[r2SCAN molecular dynamics] initially bare β-Si3N4(10-10), then modified (2 N replaced by 3 O: 3.0 per nm²), recoil ejection of SiO3 from the surface, kick along the outward normal to the group SiO3 as a whole with ligands that it shared with its neighbours, which has 1 Si-N and 3 O-Si bonds to the surface and whose Si lies 1.04 Å below the highest atom, 1.32 nm² cell at 0 K, one trajectory after a recoil of 27.13 eV: magnetization integrated over the atomic spheres of the SiO₃ at 66.2 fs = 0.88 Bohr magnetons, magnetization integrated over the atomic spheres of the SiO₃ at 78.61 fs = 0.86 Bohr magnetons, magnetization integrated over the atomic spheres of the SiO₃ at 93.87 fs = 1.14 Bohr magnetons, magnetization integrated over the atomic spheres of the SiO₃ at 110.17 fs = 1.22 Bohr magnetons